Calculated properties

We ran GGA-PBEsol on the (110) surface of CoNiSi4 (space group I41/amd) (7.5 Å film) and found that its near-Fermi-level density of states (DOS, window half-width ≈ 0.2 eV) is 0.417 states/eV per atom.

We ran GGA-PBE on the (11-20) surface of ferroelectric LiTaO3 (space group R3c) (10.3 Å film) and found that its IP is 6.80 eV.

We ran r2SCAN+rVV10 on trigonal HfSSe (space group P3m1) (remark: doubtful: it includes the strain energy of another functional's geometry) and found that its E_f is -1.71 eV atom⁻¹.

We ran r²SCAN on rhombohedral nickel monoaluminide (space group R-3m) and found that its near-Fermi-level density of states (DOS, window half-width ≈ 0.2 eV) is 0.379 states/eV per atom and its mean carrier speed at the Fermi energy is 6.633 10⁵ m/s.